| compound | symmetry | system | expt. | theory | remark | result |
|---|---|---|---|---|---|---|
| VSnS4 | C2/m | sheet, 1 layer | - | HISS | doubtful: the cells may be in different spin or electronic states, so their differences needn't come from the stated change | largest local magnetic moment (spin contribution) 1.086 Bohr magnetons |
| Ta2WMoO11 | R3m | sheet, 1 layer | - | rVV10 | - | energy of cleavage 0.53 J m⁻² |
| Mn₂Al | I4/mmm | Re substituting for Mn (Re_Mn), 1 out of 18 | - | HSE06 | - | substitutional energy -1.81 eV |
| VNi₈ | I4/mmm | - | - | MEAM (force field) | - | lowest zone-centre optic mode frequency (negative when imaginary) 159.0 cm⁻¹ |
| Sn2SiGe2 | P1 | neutral Sn interstitial, 30-atom cell, from the pure elements | - | optB88-vdW | doubtful: it includes the strain energy of another functional's geometry | formation energy E_f 2.81 eV |
| Na2Li2RuO4 | C2/m | Zn substituting for Li, 1 in 6 | - | r2SCAN | not the ground state | computed largest eigenvalue gap in the neighborhood of the Fermi level 0.463 eV; computed gap between the highest occupied and lowest unoccupied levels 0.000 eV |
| ScNi₅ | P6/mmm | - | - | r2SCAN | - | magnetic moment 0.31 μB/atom |
| LaPdGe₂ (001) surface | Cmcm | 6.6-Å-thick slab | - | HISS | doubtful: it includes the strain energy of another functional's geometry | surface formation energy 1.13 J m⁻² |
| Pb₃CdSSe₃ | Imm2 | isolated sheet, thickness of 2 layers | - | r2SCAN+rVV10 | - | mean distance to the closest neighbouring atom 2.761 angstrom; vertical height h between the lowest and highest atoms 9.455 angstrom; average interlayer spacing 6.148 angstrom |
| Ba₂Au₃CuAs₄ | C222 | Li substituting for Au (Li_Au) (5-fold site), 1 out of 9 | - | r2SCAN | - | DOS within ~0.4 eV of E_F 0.355 states/eV per atom |
| VS₂ | Cmcm | - | - | rVV10 | - | magnetic moment 0.28 μB/atom |
| SrAl4O7 | C2/c | Zr substituting for Al (site 1 of 2), 1 in 8 | SrAl4O7 (C2/c): optical gap = 5.11 eV (powder, doped with 15% Dy3+, combustion synthesis, UV absorption) | HSE06 | - | computed largest eigenvalue gap in the neighborhood of the Fermi level 4.595 eV; computed gap between the highest occupied and lowest unoccupied levels 1.130 eV; total magnetic moment per cell 1 Bohr magnetons |
| Mg₂CrMn₃S₈ | R3̄m | - | - | PBEsol+DMFT | - | highest long-lived on-site d-electron moment in the paramagnetic (PM) phase 3.866 Bohr magnetons; highest instantaneous on-site magnetic moment of the d electrons 4.003 Bohr magnetons |
| SrRhBi | P21/m | (010) surface, 11.3 Å film | - | r2SCAN | - | electron work function 3.38 eV |
| ZrTiC₂ (112̄0) surface | R3̄m | 6.4-Å-thick slab | - | r2SCAN+rVV10 | doubtful: it includes the strain energy of another functional's geometry | surface formation energy 3.54 J m⁻² |
| Sc₃Rh₂In₃ | P6̄2m | Al substituting for In (Al_In), 1 out of 9 | - | r2SCAN | - | DOS within ~0.4 eV of E_F 0.590 states/eV per atom |